Within ωB97M-V/SMD//B3LYP-D4, the intermediate in the aqueous cleavage of the Si-O bond of Si(OH)2-O in the ring Si(OH)2O(Si(OH)2O)3 (a cluster model of SiO2) by H3PO4 (3 further explicit waters, etchant at 1 mol/L, associative path; at this point: adduct) is found to have a Si–O(leaving group) Wiberg bond index of 0.63, an intrinsic atomic orbital partial charge on the central silicon atom of 1.87 e and an IAO charge q(O) of the leaving atom of -1.02 e.

Within ωB97M-V/SMD//B3LYP-D4, the reaction intermediate for cleavage of the Si–O bond in Si(OSiH₃)₂(OH)-OSiH₃ (SiO₂ cluster model) by H₂SO₄ in aqueous solution (3 further explicit waters, etchant at 1 mol/L, its parts already together, associative path; at this point: adduct) is found to have a Si–O(leaving group) Wiberg bond index of 0.35, an intrinsic atomic orbital partial charge on the central silicon atom of 1.87 e and an IAO charge q(O) of the leaving atom of -0.82 e.

Within ωB97M-V/SMD//B3LYP-D4, the first intermediate in the aqueous cleavage of the Si-O bond of Si(OH)3-OSiH3 (a cluster model of SiO2) by H3PO4 with H3O⁺ (3 further explicit waters, etchant at 1 mol/L, its parts already together, associative path; at this point: adduct) is found to have a Si–O(leaving group) Wiberg bond index of 0.70, an intrinsic atomic orbital partial charge on the central silicon atom of 1.89 e and an IAO charge q(O) of the leaving atom of -1.02 e.

the first intermediate in the aqueous cleavage of the Si-O bond of Si(NH2)(OH)2-OSiH3 (a cluster model of silicon oxynitride) by HF (3 further explicit waters, etchant at 1 mol/L, associative path; at this point: adduct) was studied in ωB97M-V/SMD//B3LYP-D4, where its Si–O(leaving group) Wiberg bond index equals 0.68, its intrinsic atomic orbital partial charge on the central silicon atom equals 1.91 e, its IAO charge q(O) of the leaving atom equals -1.03 e and its Wiberg bond order of the new Si–F bond equals 0.51.